Computed values

non-crystalline Si–O–H (75 at.% Si, 9 at.% O and 16 at.% H, 2.196 g/cm3) by r2SCAN (remark: a learned potential made the glass) -> ε$_s$ 11.986
non-crystalline Si–N–O–H (62 at.% Si, 7 at.% N, 7 at.% O and 24 at.% H, 2.115 g/cm3) by r2SCAN+rVV10 (remark: a learned potential made the glass; the alloy has partly unmixed) -> harmonic specific heat at 500 K 1.00 J/g·K, harmonic specific heat at 600 K 1.05 J/g·K